First-principles data

Formula	Space group	Theory	Result
FrW2O6	I41/amd	HSE06	calculated band gap Eg 0.0 eV
monoclinic Pd3Pt6Ti	P21/m	r2SCAN	EFG Vzz (Ti) -1.09 ×10²¹ V/m²; electric field gradient asymmetry η at the titanium nucleus 0.93; magnitude of the Ti quadrupole coupling constant 6.50 MHz; highest-frequency Ti NQR line 1.26 MHz
ScTaRu2	P4/mmm	r2SCAN	Re(ε) at 633 nm 18; absorptive part ε2 of the complex permittivity for 633 nm light 27
trigonal AlBiO6Te	P-31c	r2SCAN with spin–orbit coupling	valence-band spin-splitting energy 0.00 meV; k-linear spin-splitting coefficient of the valence band 0.00 eV Å; conduction band spin-splitting energy 0.00 meV; conduction band spin splitting parameter αc 0.00 eV Å
hexagonal Ge3VY	P63/mmc	r2SCAN	DOS at EF 0.16 per eV per atom
Ca6PdZn5	Cmmm	r2SCAN	dip position in the reflection spectrum 510 nm; reflectance R(λ_dip) 42 %
monoclinic Ti4W	P21/m	r2SCAN	normalized volume derivative of the magnetic moment, (V/M)(dM/dV) 4.67; K 129 GPa
SrEuTiO4	I4mm	r2SCAN shifted to the HSE06 gap	calculated E_onset − Eg 0.14 eV; absorption threshold for vertical transitions at α = 10 μm⁻¹ 0.89 eV; optical absorption coefficient for vertical transitions at a wavelength of 589 nm 8.1 per μm; limiting efficiency of a 0.5-micrometre-thick solar cell based on the direct absorption spectrum 19.7 %
monoclinic BiIn2MnS6	P21/m	HSE06	calculated band gap Eg 1.3 eV
cubic Ti3W	Fm-3m	r2SCAN	Re(ε) at 633 nm 0.88; absorptive part ε2 of the complex permittivity for 633 nm light 14
K2B2S7	C2/c	r2SCAN	EFG Vzz (K) 0.71 ×10²¹ V/m²; electric field gradient asymmetry η at the potassium nucleus 0.28; magnitude of the K quadrupole coupling constant 1.04 MHz; highest-frequency K NQR line 0.525 MHz; EFG Vzz (B) -0.21 ×10²¹ V/m²; electric field gradient asymmetry η at the boron nucleus 0.95
monoclinic GaTe3Y4	P2/c	r2SCAN+rVV10	worst-axis ρ0λ 35.8 ×10⁻¹⁶ Ω m²
triclinic (C8H6O4)(C4H4N2)	P-1	r2SCAN+rVV10	electron effective mass along a direction 18° from [1−1−1] 5.3 m_e; electron effective mass along a direction 4° from [110] 11 m_e; electron effective mass along a direction 26° from [1−11] 14 m_e
monoclinic Cu2La4Pd5	P2/m	r2SCAN	EFG Vzz (Cu) 6.59 ×10²¹ V/m²; electric field gradient asymmetry η at the copper nucleus 0.28; magnitude of the Cu quadrupole coupling constant 35.0 MHz; highest-frequency Cu NQR line 17.8 MHz
trigonal BiIMgO6	P312	r2SCAN	bulk-to-shear modulus ratio 2.19; longitudinal speed of sound 5.67 km s⁻¹; transverse sound velocity 3.02 km s⁻¹; vm 3.38 km s⁻¹; θD 428 K; lower limit of lattice thermal conductivity 1.2 W/(m·K)
triclinic Fe5O24P6V	P1	r2SCAN+U shifted to the HSE06 gap	589 nm refractive index for polarization 56° off the c-axis 2.00; real part of the refractive index at 589 nm with the electric field 49° off the b axis 2.02; index of refraction at 589 nm along a principal axis tilted 31° from a 2.07